Calculated properties

compound	symmetry	theory	highest polar longitudinal frequency [cm-1]
GeSiSe3	C2/m, No. 12	r2SCAN and r2SCAN+rVV10	496
BaZnIrO5	C2/c, No. 15	r2SCAN and HSE06	807
Pr2O2Se	P-3m1	r2SCAN meta-GGA	527
SrGeTeO6	P-31c, No. 163	r2SCAN meta-GGA	740
MgMn2SnO6	R3, No. 146	r2SCAN+U and HSE06	651
BiAsO3	P21/c	r2SCAN and r2SCAN+rVV10	751
Ba2Bi2O5	P2_1/c, No. 14	r2SCAN meta-GGA	625
La2MoO6	I41/acd	r2SCAN meta-GGA	916
Tm2S3	Ia-3, No. 206	r2SCAN meta-GGA	340
SmOF	R-3m	r2SCAN meta-GGA	566
BaSrAg2P2	P-3m1, No. 164	r2SCAN and r2SCAN+rVV10	271
CuMgO2	Cmme, No. 67	r2SCAN and HSE06	650
Na3TlO2	Pnma, No. 62	r2SCAN meta-GGA	482
Sn3W(PO4)6	R3, No. 146	r2SCAN meta-GGA	1289
Cs2Co3S4	Ibam, No. 72	r2SCAN and HSE06	348
ZnGeP2	P-4m2, No. 115	r2SCAN meta-GGA	399
BaSm2Se4	Pnma	r2SCAN and r2SCAN+rVV10	219
CuSnF6	P-1, No. 2	r2SCAN and HSE06	656
Zn2Fe3VO8	C2/m	r2SCAN+U and HSE06	668
MgCd4Te5	I-4m2, No. 119	r2SCAN and r2SCAN+rVV10	281
NiP2O7	P2_1, No. 4	r2SCAN+U	1192
hexagonal CaAl2O4	-	r2SCAN meta-GGA	926
K2S3O6	Pnma, No. 62	r2SCAN meta-GGA	1271
WSe2	P-6m2, No. 187	r2SCAN and r2SCAN+rVV10	311
Pb2Cu(BO3)2	P2_1/c, No. 14	r2SCAN and HSE06	1354
BeGeAsP	Cc, No. 9	r2SCAN meta-GGA	600
In(TeO3)Br	P2_1/c, No. 14	r2SCAN and r2SCAN+rVV10	796
spinel CuInSnS4	Imma, No. 74	r2SCAN meta-GGA	353
Mg2FeH6	Fm-3m, No. 225	r2SCAN meta-GGA	1896
Rb2NaTiF6	Immm	r2SCAN+U and HSE06	583
LiSr2Al(CN2)4	C2/c	r2SCAN meta-GGA	2267
YAg2BiS4	P2/m, No. 10	r2SCAN meta-GGA	272